Q: What does RPBE//rev-vdW-DF2 give for the reaction Al(C2H5)3* → Al(C2H5)2* + C2H5* on Al-terminated RuAl(100) precovered with 4.7 C2H5 per nm² (periodic surface cell of 1.07 square nanometres) (remark: the barrier may be too high, as the path starts above the reactants' lowest state; the layer rearranges into a higher form than its reference, and a lower one may exist; the reactant is unbound in this method, so this means little)?
A: The activation energy from the adsorbed reactant is 2.97 eV.

Q: What does optB88-vdW//rev-vdW-DF2 give for dissociation of adsorbed CCHCHCHCHC into 2 adsorbed CHCHC on Ir(111) (remark: the same calculation in rev-vdW-DF2 missed its lab check)?
A: The activation energy from the adsorbed reactant is 1.64 eV.

Task: estimate the rev-vdW-DF2 result for the reaction Rh(CH2CHCH2)2* → Rh(CH2CHCH2)* + CH2CHCH2* on Rh(111) (remark: this method missed its lab check).
Answer: activation energy from the adsorbed reactant 0.36 eV

Q: What does rev-vdW-DF2 give for CH3OH* dissociation to CH3O* + H* on Br/Mo(110) with 6.2 Br atoms/nm² (periodic surface cell of 1.12 square nanometres) (remark: this method missed its lab check on clean surfaces' barriers)?
A: The activation energy from the adsorbed reactant is 0.43 eV, the ETS − E(separately adsorbed products) is 1.77 eV and the transition-state energy relative to that on the clean surface, both referenced to the gas phase is 0.21 eV.

Q: What does rev-vdW-DF2 give for CH2CH* → CH2* + CH* on Ni/Si-terminated NiSi(111) (remark: this method missed its lab check; the barrier may be too low, as DFT didn't follow the whole path)?
A: The activation energy from the adsorbed reactant is 1.89 eV.

Q: What does rev-vdW-DF2 give for the reaction cyclo[CCHCH(O)CHCHCH]* → cyclo[CCCH(O)CHCHCH]* + H* on Ru(10-15) (remark: this method missed its lab check)?
A: The activation energy from the adsorbed reactant is 0.24 eV.

Task: estimate the optB88-vdW//rev-vdW-DF2 result for HN(CH3)2_ad → N(CH3)2_ad + H_ad on δ-Ni2Si (100) (Ni-terminated, axes b < a < c) (remark: the same calculation in rev-vdW-DF2 missed its lab check).
Answer: activation energy from the adsorbed reactant 1.49 eV and saddle-point energy with respect to the gaseous reactant -0.07 eV

Task: estimate the r2SCAN+rVV10//rev-vdW-DF2 result for the reaction Rh(C2H4)(Cp)* → Rh(C2H4)* + (Cp)* on Al/Rh-terminated RhAl(110) (remark: the same calculation in rev-vdW-DF2 missed its lab check).
Answer: activation energy from the adsorbed reactant 0.45 eV

Task: estimate the r2SCAN+rVV10//rev-vdW-DF2 result for the surface reaction Al(CH3)ClF* → Al(CH3)F* + Cl* on the Al-terminated γ-TiAl(110) surface (remark: the same calculation in rev-vdW-DF2 missed its lab check; the slab's lower magnetic state isn't used).
Answer: activation energy from the adsorbed reactant 0.30 eV and saddle-point energy with respect to the gaseous reactant -1.72 eV

Q: What does r2SCAN+rVV10//rev-vdW-DF2 give for the decomposition SiClF3* → SiClF2* + F* over MnP-structured RhSi (011), Si termination, axes b < a < c (remark: the same calculation in rev-vdW-DF2 missed its lab check)?
A: The activation energy from the adsorbed reactant is 0.73 eV and the saddle-point energy with respect to the gaseous reactant is 0.36 eV.

Q: What does r2SCAN+rVV10//rev-vdW-DF2 give for the reaction CH3CHCCCH2* → CH3CCCCH2* + H* on Ru/Si-terminated CsCl-type RuSi(110) (remark: the same calculation in rev-vdW-DF2 missed its lab check)?
A: The activation energy from the adsorbed reactant is 1.24 eV and the saddle-point energy with respect to the gaseous reactant is -1.50 eV.

Task: estimate the rev-vdW-DF2 result for the reaction acac* → CH3C(CH)O* + CH3CO* on Cu(111) (acac: acetylacetonate) (remark: this method missed its lab check).
Answer: activation energy from the adsorbed reactant 1.28 eV